Computed values

When Sc4Rh2CuAu (R-3m) is calculated with r2SCAN meta-GGA, the shear elastic modulus is 42.2 GPa, the Young's modulus is 114 GPa, the Poisson's ratio σ is 0.35, the theoretical density is 7.72 g/cc, the modulus of hydrostatic compression is 126 GPa and the universal anisotropic index is 0.07.

When Hf2TiInC (P4/mmm, tetragonal) is calculated with r2SCAN meta-GGA, the shear elastic modulus is 85.5 GPa, the Young's modulus is 215 GPa, the Poisson's ratio σ is 0.26, the theoretical density is 10.2 g/cc, the modulus of hydrostatic compression is 150 GPa and the universal anisotropic index is 0.17.

We ran r²SCAN+rVV10 on C14H8Cl2 (P-1, triclinic) and found that its shear elastic modulus is 5.4 GPa, its Young's modulus is 14.3 GPa, its Poisson's ratio σ is 0.32, its theoretical density is 1.64 g/cc, its modulus of hydrostatic compression is 12.7 GPa and its universal anisotropic index is 1.9.

We ran r²SCAN+rVV10 on SrIrGe (P4/nmm, tetragonal) and found that its shear elastic modulus is 33.2 GPa, its Young's modulus is 77.0 GPa, its Poisson's ratio σ is 0.16, its theoretical density is 8.15 g/cc, its modulus of hydrostatic compression is 18.6 GPa and its universal anisotropic index is 6.5.

When Sc5TaCo6 (Immm, orthorhombic) is calculated with r2SCAN meta-GGA, the shear elastic modulus is 75.4 GPa, the Young's modulus is 187 GPa, the Poisson's ratio σ is 0.24, the theoretical density is 6.89 g/cc, the modulus of hydrostatic compression is 120 GPa and the universal anisotropic index is 0.03.

We ran r2SCAN meta-GGA on Zr2Sn (Pnma, orthorhombic) and found that its shear elastic modulus is 52.5 GPa, its Young's modulus is 136 GPa, its Poisson's ratio σ is 0.30, its theoretical density is 7.46 g/cc, its modulus of hydrostatic compression is 111 GPa and its universal anisotropic index is 0.53.

When Y2MnGe3 (Pmm2) is calculated with r2SCAN meta-GGA, the shear elastic modulus is 42.8 GPa, the Young's modulus is 109 GPa, the Poisson's ratio σ is 0.27, the theoretical density is 5.97 g/cc, the modulus of hydrostatic compression is 77.5 GPa and the universal anisotropic index is 0.27.

When BaAg3Al5 (Cmcm) is calculated with r2SCAN meta-GGA, the shear elastic modulus is 34.3 GPa, the Young's modulus is 88.8 GPa, the Poisson's ratio σ is 0.29, the theoretical density is 5.26 g/cc, the modulus of hydrostatic compression is 71.0 GPa and the universal anisotropic index is 0.22.

We ran r2SCAN meta-GGA on CaCrMnP2 (I-4m2, tetragonal) and found that its shear elastic modulus is 32.6 GPa, its Young's modulus is 82.3 GPa, its Poisson's ratio σ is 0.26, its theoretical density is 3.94 g/cc, its modulus of hydrostatic compression is 54.5 GPa and its universal anisotropic index is 1.3.

We ran r2SCAN meta-GGA on La2RhPd3In2 (P3m1, trigonal) and found that its shear elastic modulus is 29.5 GPa, its Young's modulus is 79.5 GPa, its Poisson's ratio σ is 0.35, its theoretical density is 8.83 g/cc, its modulus of hydrostatic compression is 86.1 GPa and its universal anisotropic index is 0.14.

We ran r2SCAN meta-GGA on V3CrFe2 (Cmmm) and found that its shear elastic modulus is 93.6 GPa, its Young's modulus is 216 GPa, its Poisson's ratio σ is 0.15, its theoretical density is 6.86 g/cc, its modulus of hydrostatic compression is 104 GPa and its universal anisotropic index is 0.01.

We ran r²SCAN+U+rVV10 on FeH10C8O12 (P-1, triclinic) and found that its shear elastic modulus is 17.8 GPa, its Young's modulus is 45.5 GPa, its Poisson's ratio σ is 0.28, its theoretical density is 2.11 g/cc, its modulus of hydrostatic compression is 23.4 GPa and its universal anisotropic index is 5.7.

We ran r²SCAN+rVV10 on Y2MoTe3O12 (Pnma, orthorhombic) and found that its shear elastic modulus is 43.4 GPa, its Young's modulus is 107 GPa, its Poisson's ratio σ is 0.23, its theoretical density is 5.64 g/cc, its modulus of hydrostatic compression is 58.9 GPa and its universal anisotropic index is 0.89.

When CuMg2GaSe4 (I-42m, tetragonal) is calculated with r2SCAN meta-GGA, the shear elastic modulus is 22.1 GPa, the Young's modulus is 58.8 GPa, the Poisson's ratio σ is 0.33, the theoretical density is 4.30 g/cc, the modulus of hydrostatic compression is 57.6 GPa and the universal anisotropic index is 0.85.

When Mg3Ga8 (C2/m, monoclinic) is calculated with r2SCAN meta-GGA, the shear elastic modulus is 15.3 GPa, the Young's modulus is 42.2 GPa, the Poisson's ratio σ is 0.38, the theoretical density is 5.20 g/cc, the modulus of hydrostatic compression is 57.4 GPa and the universal anisotropic index is 0.98.

We ran r²SCAN+rVV10 on C7H8Br2 (P-1, triclinic) and found that its shear elastic modulus is 3.3 GPa, its Young's modulus is 8.9 GPa, its Poisson's ratio σ is 0.35, its theoretical density is 2.09 g/cc, its modulus of hydrostatic compression is 9.7 GPa and its universal anisotropic index is 6.0.

We ran r2SCAN meta-GGA on CaIrSi (Pnma) and found that its shear elastic modulus is 59.2 GPa, its Young's modulus is 153 GPa, its Poisson's ratio σ is 0.30, its theoretical density is 8.10 g/cc, its modulus of hydrostatic compression is 125 GPa and its universal anisotropic index is 0.44.

When LaNiRhSnP (P4/nmm) is calculated with r2SCAN meta-GGA, the shear elastic modulus is 48.0 GPa, the Young's modulus is 128 GPa, the Poisson's ratio σ is 0.33, the theoretical density is 8.11 g/cc, the modulus of hydrostatic compression is 128 GPa and the universal anisotropic index is 0.27.

When Ca8Pt2In (C2/m, monoclinic) is calculated with r2SCAN meta-GGA, the shear elastic modulus is 10.9 GPa, the Young's modulus is 29.3 GPa, the Poisson's ratio σ is 0.35, the theoretical density is 4.04 g/cc, the modulus of hydrostatic compression is 32.8 GPa and the universal anisotropic index is 8.8.

When tetragonal MnFeAs (P4/nmm) is calculated with r2SCAN meta-GGA, the shear elastic modulus is 52.0 GPa, the Young's modulus is 132 GPa, the Poisson's ratio σ is 0.27, the theoretical density is 7.03 g/cc, the modulus of hydrostatic compression is 96.3 GPa and the universal anisotropic index is 0.49.

When LaPd2Ga5 (Immm) is calculated with r2SCAN meta-GGA, the shear elastic modulus is 40.1 GPa, the Young's modulus is 106 GPa, the Poisson's ratio σ is 0.32, the theoretical density is 7.87 g/cc, the modulus of hydrostatic compression is 96.7 GPa and the universal anisotropic index is 0.29.

When Li2C6H4O8S2·2H2O (P-1) is calculated with r²SCAN+rVV10, the shear elastic modulus is 14.1 GPa, the Young's modulus is 36.3 GPa, the Poisson's ratio σ is 0.29, the theoretical density is 1.97 g/cc, the modulus of hydrostatic compression is 24.9 GPa and the universal anisotropic index is 4.7.

When MnTaS4 (P2/m, monoclinic) is calculated with r²SCAN+rVV10, the shear elastic modulus is 23.3 GPa, the Young's modulus is 57.8 GPa, the Poisson's ratio σ is 0.24, the theoretical density is 5.13 g/cc, the modulus of hydrostatic compression is 31.3 GPa and the universal anisotropic index is 3.3.

We ran r2SCAN meta-GGA on TaVMo2 (P4/mmm, tetragonal) and found that its shear elastic modulus is 67.3 GPa, its Young's modulus is 184 GPa, its Poisson's ratio σ is 0.37, its theoretical density is 11.3 g/cc, its modulus of hydrostatic compression is 237 GPa and its universal anisotropic index is 1.0.